Relaxed structures from a DFT study of Ti at the coincidence interface of Rh(111) with bcc Ta(110)

They can include metastable forms and reference structures, such as a clean host or a free molecule. Learned potentials proposed many of the starting structures, and made any amorphous part.

A periodic cell (Rh83Ta40Ti), relaxed in r2SCAN with the first 22 atoms held:
124
Lattice="-4.0309 6.9817 0 -6.7181 -6.9817 0 -1.6862 0.5122 24.852" pbc="T T T"
Ta -6.962 -2.056 20.617
Ta -7.423 0.761 20.642
Ta -2.049 0.761 20.642
Ta -5.618 4.926 20.617
Ta -9.33 -3.496 20.652
Ta -9.821 -0.754 20.651
Ta -4.446 -0.754 20.651
Ta -10.343 2.073 20.652
Ta -4.969 2.073 20.652
Ta -7.986 3.486 20.652
Rh -5.959 -2.443 22.842
Rh -4.616 4.539 22.842
Rh -7.479 -4.71 22.873
Rh -8.701 -2.368 22.888
Rh -7.414 -0.171 22.936
Rh -8.74 2.199 22.877
Rh -3.366 2.199 22.877
Rh -6.136 2.272 22.873
Rh -7.358 4.614 22.888
Rh -6.07 6.811 22.936
Rh -10.134 -0.016 22.974
Rh -4.759 -0.016 22.974
Rh -7.069 -6.046 0.292
Rh -8.382 -3.719 0.292
Rh -5.706 -3.692 0.269
Rh -9.745 -1.388 0.298
Rh -7.09 -1.358 0.309
Rh -4.371 -1.386 0.301
Rh -1.713 -1.357 0.312
Rh -5.727 0.933 0.3
Rh -8.427 0.984 0.313
Rh -3.053 0.984 0.312
Rh -7.039 3.264 0.294
Rh -4.363 3.29 0.269
Rh -7.06 -4.475 2.478
Rh -8.412 -2.154 2.483
Rh -5.726 -2.153 2.483
Rh -3.035 -2.154 2.482
Rh -9.76 0.178 2.481
Rh -7.074 0.184 2.486
Rh -4.382 0.176 2.483
Rh -1.694 0.185 2.482
Rh -8.407 2.517 2.482
Rh -5.716 2.509 2.475
Rh -3.03 2.519 2.479
Rh -4.381 4.833 2.489
Rh -4.381 1.721 4.647
Rh -5.723 -5.251 4.674
Rh -7.072 -2.926 4.68
Rh -4.377 -2.923 4.682
Rh -8.399 -0.587 4.653
Rh -5.726 -0.598 4.673
Rh -3.047 -0.588 4.652
Rh -7.062 1.738 4.676
Rh -1.695 1.732 4.678
Rh -5.722 4.058 4.676
Rh -3.038 4.056 4.681
Rh -4.38 6.385 4.676
Rh -7.07 -6.025 6.873
Rh -8.426 -3.699 6.88
Rh -5.726 -3.707 6.873
Rh -9.765 -1.371 6.881
Rh -7.068 -1.377 6.861
Rh -4.373 -1.358 6.864
Rh -8.405 0.955 6.866
Rh -5.718 0.959 6.866
Rh -3.036 0.958 6.868
Rh -7.069 3.289 6.87
Rh -4.387 3.293 6.884
Rh -5.711 5.603 6.869
Rh -5.704 -2.176 9.036
Rh -7.054 0.143 9.036
Rh -1.642 0.129 9.036
Rh -9.757 0.192 9.049
Rh -4.377 0.203 9.049
Ti -4.359 4.795 9.047
Rh -7.096 -4.458 9.055
Rh -8.414 -2.124 9.06
Rh -3.027 -2.136 9.053
Rh -8.412 2.518 9.08
Rh -5.748 2.538 9.052
Rh -3.064 2.536 9.086
Rh -5.67 -0.666 11.219
Rh -4.321 6.288 11.24
Rh -4.293 -2.963 11.343
Rh -7.056 -2.891 11.329
Rh -8.399 -0.528 11.262
Rh -3.007 -0.522 11.252
Rh -7.105 1.678 11.308
Rh -1.717 1.675 11.309
Rh -9.844 1.754 11.337
Rh -4.471 1.759 11.345
Rh -5.722 4.086 11.32
Rh -9.648 -2.972 11.354
Ta -5.985 0.085 13.544
Ta -6.489 2.826 13.547
Ta -7.824 -4.15 13.55
Ta -5.462 -2.739 13.558
Ta -8.383 -1.427 13.567
Ta -3.003 -1.424 13.56
Ta -11.357 0.094 13.558
Ta -8.849 1.389 13.579
Ta -3.469 1.388 13.577
Ta -4.128 4.241 13.554
Ta -6.343 -4.869 15.942
Ta -9.328 -3.466 15.922
Ta -6.902 -2.082 15.927
Ta -9.862 -0.675 15.917
Ta -4.486 -0.676 15.914
Ta -7.424 0.718 15.928
Ta -2.051 0.719 15.934
Ta -5 2.115 15.936
Ta -7.984 3.516 15.923
Ta -5.56 4.904 15.926
Ta -7.821 -4.183 18.28
Ta -5.433 -2.78 18.26
Ta -8.382 -1.383 18.272
Ta -3.009 -1.383 18.272
Ta -11.323 0.01 18.287
Ta -5.947 0.012 18.285
Ta -8.903 1.414 18.28
Ta -3.529 1.417 18.277
Ta -6.478 2.799 18.279
Ta -4.09 4.202 18.258

A periodic cell (Rh83Ta40Ti), relaxed in r2SCAN with the first 22 atoms held:
124
Lattice="-4.0309 6.9817 0 -6.7181 -6.9817 0 -1.6862 0.5122 24.852" pbc="T T T"
Ta -6.962 -2.056 20.617
Ta -7.423 0.761 20.642
Ta -2.049 0.761 20.642
Ta -5.618 4.926 20.617
Ta -9.33 -3.496 20.652
Ta -9.821 -0.754 20.651
Ta -4.446 -0.754 20.651
Ta -10.343 2.073 20.652
Ta -4.969 2.073 20.652
Ta -7.986 3.486 20.652
Rh -5.959 -2.443 22.842
Rh -4.616 4.539 22.842
Rh -7.479 -4.71 22.873
Rh -8.701 -2.368 22.888
Rh -7.414 -0.171 22.936
Rh -8.74 2.199 22.877
Rh -3.366 2.199 22.877
Rh -6.136 2.272 22.873
Rh -7.358 4.614 22.888
Rh -6.07 6.811 22.936
Rh -10.134 -0.016 22.974
Rh -4.759 -0.016 22.974
Rh -7.071 -6.045 0.294
Rh -8.383 -3.716 0.294
Rh -5.708 -3.69 0.27
Rh -9.745 -1.386 0.295
Rh -7.09 -1.355 0.309
Rh -4.372 -1.386 0.297
Rh -1.715 -1.358 0.318
Rh -5.726 0.937 0.294
Rh -8.428 0.986 0.312
Rh -3.055 0.986 0.313
Rh -7.041 3.265 0.293
Rh -4.364 3.292 0.271
Rh -7.062 -4.47 2.483
Rh -8.409 -2.146 2.481
Rh -5.73 -2.144 2.482
Rh -3.042 -2.146 2.486
Rh -9.759 0.184 2.48
Rh -7.075 0.188 2.484
Rh -4.388 0.183 2.483
Rh -1.702 0.191 2.482
Rh -8.411 2.519 2.478
Rh -5.72 2.509 2.478
Rh -3.035 2.52 2.479
Rh -4.385 4.838 2.483
Rh -5.729 -5.242 4.669
Rh -7.074 -2.92 4.68
Rh -4.374 -2.91 4.656
Rh -8.418 -0.592 4.678
Rh -5.729 -0.592 4.678
Rh -3.037 -0.584 4.676
Rh -7.074 1.739 4.675
Rh -4.382 1.742 4.673
Rh -1.696 1.743 4.672
Rh -5.731 4.061 4.676
Rh -3.053 4.071 4.652
Rh -4.387 6.381 4.653
Rh -7.076 -6.004 6.869
Rh -8.409 -3.701 6.888
Rh -5.74 -3.707 6.872
Rh -9.76 -1.362 6.866
Rh -7.072 -1.373 6.872
Rh -4.382 -1.361 6.867
Rh -8.424 0.962 6.872
Rh -5.731 0.97 6.87
Rh -3.036 0.968 6.863
Rh -7.085 3.293 6.865
Rh -4.383 3.292 6.866
Rh -5.722 5.613 6.867
Rh -5.727 -2.185 9.04
Rh -7.059 0.176 9.038
Rh -4.39 0.227 9.048
Rh -1.681 0.193 9.035
Rh -4.364 4.823 9.033
Ti -7.11 -4.436 9.07
Rh -8.396 -2.147 9.052
Rh -3.058 -2.134 9.053
Rh -9.787 0.248 9.053
Rh -8.432 2.517 9.072
Rh -5.758 2.54 9.059
Rh -3.054 2.505 9.076
Rh -5.704 -0.636 11.214
Rh -4.363 6.348 11.211
Rh -4.332 -2.94 11.32
Rh -7.087 -2.841 11.34
Rh -8.425 -0.494 11.265
Rh -3.056 -0.504 11.256
Rh -7.134 1.697 11.316
Rh -1.773 1.694 11.322
Rh -2.97 4.049 11.311
Rh -5.746 4.118 11.32
Rh -9.879 1.784 11.364
Rh -4.495 1.783 11.373
Ta -7.793 -4.174 13.549
Ta -6.462 2.813 13.547
Ta -4.109 4.229 13.545
Ta -5.447 -2.749 13.561
Ta -8.368 -1.443 13.562
Ta -2.99 -1.442 13.554
Ta -11.34 0.069 13.552
Ta -5.971 0.074 13.551
Ta -8.835 1.379 13.586
Ta -3.46 1.377 13.591
Ta -6.33 -4.881 15.944
Ta -9.317 -3.476 15.919
Ta -6.894 -2.09 15.925
Ta -9.846 -0.687 15.915
Ta -4.472 -0.686 15.914
Ta -7.412 0.708 15.934
Ta -2.038 0.706 15.93
Ta -4.988 2.103 15.942
Ta -7.974 3.503 15.921
Ta -5.55 4.889 15.921
Ta -7.816 -4.188 18.281
Ta -5.428 -2.783 18.26
Ta -8.379 -1.39 18.271
Ta -3.003 -1.389 18.271
Ta -11.317 0.005 18.286
Ta -5.942 0.005 18.287
Ta -8.898 1.411 18.281
Ta -3.524 1.411 18.279
Ta -6.472 2.795 18.28
Ta -4.084 4.198 18.258

A periodic cell (Rh83Ta40Ti), relaxed in r2SCAN with the first 22 atoms held:
124
Lattice="-4.0309 6.9817 0 -6.7181 -6.9817 0 -1.6862 0.5122 24.852" pbc="T T T"
Ta -6.962 -2.056 20.617
Ta -7.423 0.761 20.642
Ta -2.049 0.761 20.642
Ta -5.618 4.926 20.617
Ta -9.33 -3.496 20.652
Ta -9.821 -0.754 20.651
Ta -4.446 -0.754 20.651
Ta -10.343 2.073 20.652
Ta -4.969 2.073 20.652
Ta -7.986 3.486 20.652
Rh -5.959 -2.443 22.842
Rh -4.616 4.539 22.842
Rh -7.479 -4.71 22.873
Rh -8.701 -2.368 22.888
Rh -7.414 -0.171 22.936
Rh -8.74 2.199 22.877
Rh -3.366 2.199 22.877
Rh -6.136 2.272 22.873
Rh -7.358 4.614 22.888
Rh -6.07 6.811 22.936
Rh -10.134 -0.016 22.974
Rh -4.759 -0.016 22.974
Rh -7.061 -6.044 0.291
Rh -8.375 -3.716 0.295
Rh -5.698 -3.69 0.268
Rh -9.737 -1.387 0.298
Rh -7.082 -1.355 0.312
Rh -4.364 -1.387 0.296
Rh -1.707 -1.354 0.313
Rh -5.718 0.937 0.293
Rh -8.419 0.987 0.312
Rh -3.044 0.983 0.32
Rh -7.03 3.266 0.294
Rh -4.355 3.292 0.268
Rh -7.045 -4.467 2.475
Rh -8.398 -2.145 2.49
Rh -5.714 -2.146 2.482
Rh -3.025 -2.149 2.485
Rh -9.742 0.185 2.48
Rh -7.062 0.19 2.483
Rh -4.374 0.184 2.483
Rh -1.685 0.188 2.484
Rh -8.395 2.522 2.481
Rh -5.704 2.513 2.478
Rh -3.021 2.525 2.478
Rh -4.369 4.836 2.481
Rh -1.678 1.73 4.65
Rh -4.375 6.4 4.649
Rh -5.71 -5.243 4.675
Rh -7.055 -2.918 4.677
Rh -4.368 -2.917 4.681
Rh -8.395 -0.588 4.677
Rh -5.697 -0.579 4.651
Rh -3.021 -0.589 4.673
Rh -7.05 1.739 4.676
Rh -4.361 1.746 4.673
Rh -5.707 4.067 4.68
Rh -3.02 4.067 4.677
Rh -7.05 -6.011 6.862
Rh -8.403 -3.677 6.878
Rh -5.715 -3.701 6.876
Rh -9.723 -1.368 6.874
Rh -7.055 -1.373 6.875
Rh -4.361 -1.358 6.859
Rh -8.393 0.964 6.874
Rh -5.703 0.968 6.866
Rh -3.011 0.964 6.866
Rh -7.055 3.296 6.879
Rh -4.359 3.287 6.868
Rh -5.694 5.626 6.863
Rh -5.69 -2.155 9.034
Rh -9.712 0.177 9.049
Rh -7.027 0.166 9.037
Rh -4.374 0.191 9.048
Rh -1.634 0.186 9.034
Rh -4.333 4.811 9.038
Rh -7.089 -4.402 9.056
Ti -8.387 -2.114 9.06
Rh -3.012 -2.109 9.058
Rh -8.41 2.514 9.081
Rh -3.03 2.522 9.075
Rh -5.716 2.559 9.058
Rh -5.654 -0.643 11.222
Rh -4.294 6.342 11.213
Rh -9.66 -2.927 11.329
Rh -7.044 -2.853 11.336
Rh -4.286 -2.931 11.33
Rh -8.368 -0.473 11.286
Rh -2.993 -0.489 11.261
Rh -7.093 1.717 11.299
Rh -1.715 1.721 11.297
Rh -4.46 1.784 11.35
Rh -5.704 4.129 11.342
Rh -9.832 1.79 11.359
Ta -11.375 0.055 13.545
Ta -6.005 0.059 13.548
Ta -6.486 2.807 13.547
Ta -7.826 -4.191 13.556
Ta -5.464 -2.77 13.558
Ta -8.389 -1.475 13.563
Ta -3.022 -1.45 13.556
Ta -8.853 1.359 13.589
Ta -3.483 1.366 13.582
Ta -4.13 4.216 13.559
Ta -6.348 -4.89 15.945
Ta -9.336 -3.486 15.922
Ta -6.907 -2.103 15.926
Ta -9.868 -0.699 15.915
Ta -4.494 -0.695 15.916
Ta -7.43 0.697 15.932
Ta -2.057 0.698 15.93
Ta -5.008 2.096 15.941
Ta -7.991 3.496 15.92
Ta -5.57 4.881 15.926
Ta -7.825 -4.192 18.281
Ta -5.436 -2.789 18.259
Ta -8.387 -1.394 18.271
Ta -3.012 -1.393 18.27
Ta -11.326 0 18.287
Ta -5.951 0.001 18.287
Ta -8.908 1.404 18.28
Ta -3.533 1.407 18.279
Ta -6.482 2.788 18.28
Ta -4.093 4.194 18.26

A periodic cell (Rh83Ta40Ti), relaxed in r2SCAN with the first 22 atoms held:
124
Lattice="-4.0309 6.9817 0 -6.7181 -6.9817 0 -1.6862 0.5122 24.852" pbc="T T T"
Ta -6.962 -2.056 20.617
Ta -7.423 0.761 20.642
Ta -2.049 0.761 20.642
Ta -5.618 4.926 20.617
Ta -9.33 -3.496 20.652
Ta -9.821 -0.754 20.651
Ta -4.446 -0.754 20.651
Ta -10.343 2.073 20.652
Ta -4.969 2.073 20.652
Ta -7.986 3.486 20.652
Rh -5.959 -2.443 22.842
Rh -4.616 4.539 22.842
Rh -7.479 -4.71 22.873
Rh -8.701 -2.368 22.888
Rh -7.414 -0.171 22.936
Rh -8.74 2.199 22.877
Rh -3.366 2.199 22.877
Rh -6.136 2.272 22.873
Rh -7.358 4.614 22.888
Rh -6.07 6.811 22.936
Rh -10.134 -0.016 22.974
Rh -4.759 -0.016 22.974
Rh -7.06 -6.045 0.296
Rh -8.375 -3.72 0.3
Rh -5.698 -3.692 0.267
Rh -9.738 -1.389 0.297
Rh -7.081 -1.357 0.312
Rh -4.362 -1.389 0.297
Rh -1.705 -1.357 0.312
Rh -5.716 0.935 0.294
Rh -8.416 0.984 0.314
Rh -3.044 0.983 0.313
Rh -7.029 3.264 0.293
Rh -4.354 3.29 0.268
Rh -7.043 -4.475 2.478
Rh -3.021 -2.151 2.485
Rh -8.396 -2.149 2.482
Rh -5.708 -2.147 2.48
Rh -9.742 0.176 2.48
Rh -7.056 0.184 2.488
Rh -4.369 0.176 2.482
Rh -1.683 0.181 2.485
Rh -8.388 2.518 2.479
Rh -5.703 2.508 2.476
Rh -3.019 2.517 2.482
Rh -4.367 4.834 2.485
Rh -5.713 -5.242 4.649
Rh -4.347 1.743 4.648
Rh -7.049 -2.937 4.652
Rh -4.364 -2.925 4.683
Rh -8.388 -0.593 4.673
Rh -5.705 -0.595 4.675
Rh -3.019 -0.595 4.678
Rh -7.045 1.734 4.674
Rh -1.672 1.732 4.672
Rh -5.704 4.055 4.68
Rh -3.012 4.062 4.68
Rh -4.357 6.388 4.678
Rh -7.038 -6.01 6.861
Rh -8.391 -3.698 6.874
Rh -5.706 -3.705 6.867
Rh -9.72 -1.364 6.866
Rh -7.041 -1.36 6.875
Rh -4.358 -1.371 6.872
Rh -8.373 0.953 6.875
Rh -5.709 0.957 6.875
Rh -3.015 0.959 6.861
Rh -7.054 3.281 6.881
Rh -4.356 3.274 6.87
Rh -5.693 5.609 6.871
Rh -5.693 -2.14 9.028
Rh -9.735 0.19 9.047
Ti -7.008 0.172 9.039
Rh -1.638 0.167 9.036
Rh -4.319 4.824 9.039
Rh -7.061 -4.445 9.052
Rh -8.372 -2.102 9.053
Rh -3.009 -2.127 9.056
Rh -4.362 0.203 9.055
Rh -8.386 2.47 9.081
Rh -5.731 2.516 9.055
Rh -3.038 2.487 9.08
Rh -5.619 -0.662 11.243
Rh -4.291 6.321 11.235
Rh -9.645 -2.952 11.334
Rh -4.265 -2.951 11.335
Rh -7.036 -2.868 11.32
Rh -8.348 -0.512 11.267
Rh -2.977 -0.52 11.259
Rh -7.066 1.69 11.307
Rh -1.701 1.688 11.303
Rh -9.806 1.765 11.336
Rh -4.449 1.76 11.346
Rh -5.695 4.101 11.325
Ta -7.833 -4.168 13.546
Ta -5.475 -2.757 13.55
Ta -8.407 -1.45 13.565
Ta -3.025 -1.441 13.56
Ta -11.378 0.066 13.551
Ta -6.024 0.078 13.554
Ta -8.866 1.373 13.587
Ta -3.483 1.368 13.581
Ta -6.503 2.826 13.555
Ta -4.132 4.216 13.552
Ta -6.354 -4.881 15.944
Ta -9.337 -3.478 15.92
Ta -6.912 -2.095 15.923
Ta -9.873 -0.69 15.92
Ta -4.499 -0.685 15.914
Ta -7.437 0.705 15.935
Ta -2.059 0.706 15.93
Ta -5.011 2.103 15.939
Ta -7.997 3.506 15.921
Ta -5.569 4.887 15.924
Ta -7.827 -4.189 18.28
Ta -5.438 -2.785 18.259
Ta -8.388 -1.39 18.273
Ta -3.015 -1.388 18.271
Ta -11.328 0.003 18.287
Ta -5.952 0.005 18.286
Ta -8.909 1.409 18.281
Ta -3.535 1.41 18.279
Ta -6.483 2.793 18.28
Ta -4.095 4.196 18.259

A periodic cell (Rh83Ta40Ti), relaxed in r2SCAN with the first 22 atoms held:
124
Lattice="-4.0309 6.9817 0 -6.7181 -6.9817 0 -1.6862 0.5122 24.852" pbc="T T T"
Ta -6.962 -2.056 20.617
Ta -7.423 0.761 20.642
Ta -2.049 0.761 20.642
Ta -5.618 4.926 20.617
Ta -9.33 -3.496 20.652
Ta -9.821 -0.754 20.651
Ta -4.446 -0.754 20.651
Ta -10.343 2.073 20.652
Ta -4.969 2.073 20.652
Ta -7.986 3.486 20.652
Rh -5.959 -2.443 22.842
Rh -4.616 4.539 22.842
Rh -7.479 -4.71 22.873
Rh -8.701 -2.368 22.888
Rh -7.414 -0.171 22.936
Rh -8.74 2.199 22.877
Rh -3.366 2.199 22.877
Rh -6.136 2.272 22.873
Rh -7.358 4.614 22.888
Rh -6.07 6.811 22.936
Rh -10.134 -0.016 22.974
Rh -4.759 -0.016 22.974
Rh -7.065 -6.048 0.292
Rh -8.378 -3.719 0.294
Rh -5.703 -3.694 0.267
Rh -9.741 -1.389 0.296
Rh -7.086 -1.358 0.31
Rh -4.368 -1.391 0.303
Rh -1.711 -1.358 0.309
Rh -5.722 0.934 0.294
Rh -8.422 0.983 0.314
Rh -3.049 0.983 0.314
Rh -7.035 3.264 0.295
Rh -4.358 3.288 0.269
Rh -7.053 -4.478 2.475
Rh -8.406 -2.151 2.482
Rh -3.028 -2.153 2.483
Rh -5.72 -2.15 2.483
Rh -9.752 0.176 2.483
Rh -7.066 0.183 2.486
Rh -4.378 0.178 2.481
Rh -1.689 0.184 2.482
Rh -8.401 2.513 2.48
Rh -5.708 2.503 2.474
Rh -3.025 2.516 2.484
Rh -4.372 4.833 2.481
Rh -5.718 -5.249 4.672
Rh -7.048 -2.918 4.652
Rh -4.372 -2.927 4.677
Rh -8.403 -0.6 4.678
Rh -5.712 -0.593 4.678
Rh -3.029 -0.609 4.652
Rh -7.055 1.734 4.674
Rh -4.37 1.733 4.668
Rh -1.684 1.732 4.673
Rh -5.727 4.061 4.654
Rh -3.029 4.055 4.678
Rh -4.375 6.382 4.678
Rh -7.065 -6.026 6.869
Rh -8.417 -3.702 6.876
Rh -5.721 -3.709 6.861
Rh -9.745 -1.376 6.877
Rh -7.048 -1.378 6.864
Rh -4.362 -1.37 6.872
Rh -8.401 0.957 6.87
Rh -5.709 0.964 6.865
Rh -3.029 0.968 6.869
Rh -7.063 3.293 6.867
Rh -4.363 3.267 6.875
Rh -5.71 5.603 6.865
Rh -7.091 -4.448 9.05
Rh -5.71 -2.195 9.035
Rh -7.025 0.179 9.037
Rh -1.676 0.199 9.035
Rh -4.326 4.764 9.042
Rh -8.399 -2.135 9.054
Rh -3.015 -2.123 9.054
Rh -9.76 0.194 9.051
Rh -4.374 0.223 9.054
Rh -8.417 2.5 9.08
Rh -5.743 2.519 9.052
Ti -3.038 2.49 9.078
Rh -5.69 -0.67 11.221
Rh -4.339 6.319 11.223
Rh -9.676 -2.95 11.336
Rh -4.296 -2.957 11.318
Rh -7.077 -2.895 11.323
Rh -8.404 -0.515 11.255
Rh -3.028 -0.504 11.255
Rh -7.11 1.682 11.317
Rh -1.725 1.679 11.318
Rh -5.712 4.101 11.319
Rh -4.492 1.747 11.368
Rh -9.851 1.751 11.362
Ta -5.444 -2.74 13.546
Ta -5.962 0.086 13.546
Ta -6.462 2.832 13.548
Ta -7.796 -4.153 13.56
Ta -8.357 -1.432 13.559
Ta -2.987 -1.428 13.554
Ta -11.335 0.081 13.554
Ta -8.827 1.386 13.586
Ta -3.441 1.395 13.587
Ta -4.107 4.24 13.564
Ta -6.325 -4.87 15.944
Ta -9.313 -3.466 15.929
Ta -6.888 -2.082 15.924
Ta -9.843 -0.678 15.916
Ta -4.469 -0.677 15.911
Ta -7.409 0.717 15.93
Ta -2.035 0.717 15.932
Ta -4.984 2.113 15.94
Ta -7.971 3.516 15.921
Ta -5.548 4.899 15.924
Ta -7.814 -4.183 18.282
Ta -5.426 -2.779 18.259
Ta -8.376 -1.385 18.272
Ta -3.001 -1.383 18.27
Ta -11.314 0.009 18.287
Ta -5.94 0.01 18.285
Ta -8.896 1.415 18.279
Ta -3.523 1.415 18.28
Ta -6.471 2.8 18.28
Ta -4.083 4.202 18.261

A periodic cell (Rh83Ta40Ti), relaxed in r2SCAN with the first 22 atoms held:
124
Lattice="-4.0309 6.9817 0 -6.7181 -6.9817 0 -1.6862 0.5122 24.852" pbc="T T T"
Ta -6.962 -2.056 20.617
Ta -7.423 0.761 20.642
Ta -2.049 0.761 20.642
Ta -5.618 4.926 20.617
Ta -9.33 -3.496 20.652
Ta -9.821 -0.754 20.651
Ta -4.446 -0.754 20.651
Ta -10.343 2.073 20.652
Ta -4.969 2.073 20.652
Ta -7.986 3.486 20.652
Rh -5.959 -2.443 22.842
Rh -4.616 4.539 22.842
Rh -7.479 -4.71 22.873
Rh -8.701 -2.368 22.888
Rh -7.414 -0.171 22.936
Rh -8.74 2.199 22.877
Rh -3.366 2.199 22.877
Rh -6.136 2.272 22.873
Rh -7.358 4.614 22.888
Rh -6.07 6.811 22.936
Rh -10.134 -0.016 22.974
Rh -4.759 -0.016 22.974
Rh -7.071 -6.047 0.291
Rh -8.384 -3.718 0.294
Rh -5.709 -3.695 0.274
Rh -9.746 -1.389 0.298
Rh -7.091 -1.357 0.311
Rh -4.371 -1.39 0.298
Rh -1.714 -1.358 0.31
Rh -5.725 0.934 0.293
Rh -8.429 0.984 0.316
Rh -3.054 0.983 0.314
Rh -7.039 3.263 0.292
Rh -4.363 3.289 0.268
Rh -7.064 -4.474 2.478
Rh -8.413 -2.15 2.486
Rh -5.728 -2.146 2.481
Rh -3.037 -2.149 2.482
Rh -9.761 0.176 2.483
Rh -7.074 0.182 2.482
Rh -4.385 0.179 2.487
Rh -1.701 0.182 2.482
Rh -8.409 2.518 2.481
Rh -5.714 2.508 2.475
Rh -3.037 2.518 2.481
Rh -4.384 4.833 2.484
Rh -7.079 1.741 4.647
Rh -5.729 -5.248 4.67
Rh -7.069 -2.919 4.68
Rh -4.386 -2.936 4.657
Rh -8.412 -0.592 4.677
Rh -5.726 -0.593 4.672
Rh -3.041 -0.594 4.675
Rh -4.383 1.736 4.672
Rh -1.685 1.743 4.652
Rh -5.732 4.056 4.682
Rh -3.041 4.056 4.684
Rh -4.388 6.387 4.676
Rh -7.078 -6.017 6.859
Rh -8.424 -3.697 6.876
Rh -5.729 -3.709 6.87
Rh -9.755 -1.364 6.873
Rh -7.061 -1.369 6.862
Rh -4.384 -1.355 6.872
Rh -8.409 0.97 6.862
Rh -5.72 0.955 6.872
Rh -3.049 0.952 6.875
Rh -7.083 3.288 6.871
Rh -4.392 3.27 6.879
Rh -5.728 5.608 6.872
Rh -5.712 -2.162 9.027
Rh -3.054 -2.081 9.049
Rh -7.045 0.162 9.034
Rh -1.675 0.178 9.035
Rh -4.369 4.809 9.038
Rh -7.115 -4.465 9.057
Rh -8.398 -2.104 9.055
Rh -9.77 0.207 9.054
Ti -4.397 0.21 9.054
Rh -8.427 2.513 9.078
Rh -5.742 2.503 9.055
Rh -3.074 2.486 9.09
Rh -5.704 -0.64 11.222
Rh -4.359 6.329 11.227
Rh -9.688 -2.932 11.313
Rh -7.081 -2.866 11.322
Rh -4.313 -2.927 11.306
Rh -8.418 -0.498 11.269
Rh -3.052 -0.5 11.262
Rh -7.111 1.699 11.307
Rh -1.759 1.691 11.32
Rh -5.737 4.117 11.325
Rh -9.864 1.773 11.356
Rh -4.486 1.79 11.384
Ta -7.801 -4.165 13.544
Ta -5.441 -2.752 13.548
Ta -6.461 2.807 13.549
Ta -4.104 4.233 13.548
Ta -8.361 -1.437 13.559
Ta -2.978 -1.446 13.559
Ta -11.332 0.076 13.558
Ta -5.958 0.073 13.561
Ta -8.834 1.382 13.582
Ta -3.451 1.372 13.599
Ta -6.329 -4.877 15.944
Ta -9.316 -3.474 15.92
Ta -6.889 -2.092 15.921
Ta -9.843 -0.686 15.918
Ta -4.466 -0.688 15.915
Ta -7.412 0.708 15.93
Ta -2.033 0.711 15.934
Ta -4.987 2.105 15.945
Ta -7.972 3.506 15.921
Ta -5.545 4.892 15.924
Ta -7.815 -4.186 18.28
Ta -5.427 -2.783 18.259
Ta -8.377 -1.389 18.27
Ta -3.002 -1.387 18.271
Ta -11.315 0.006 18.288
Ta -5.941 0.006 18.286
Ta -8.898 1.412 18.28
Ta -3.523 1.412 18.28
Ta -6.472 2.795 18.281
Ta -4.083 4.199 18.26
